DFT results

- monoclinic Fe2CdSr3O6 (C2/m, #12), -1.6% biaxial strain in the (100) plane: PW91 near-Fermi-level density of states (DOS, window half-width ≈ 0.4 eV) 0.307 states/eV per atom, spin polarization ratio near the Fermi energy -54.08 %, max. atomic spin moment m_s 3.042 Bohr magnetons, strain-induced change in total energy 5.450 meV atom⁻¹, mean biaxial stress (tension positive) -3.743 GPa
- rhombohedral La2RuBiO6 (R3, #146): r2SCAN (remark: doubtful: it includes the strain energy of another functional's geometry) E_form -2.4 eV/atom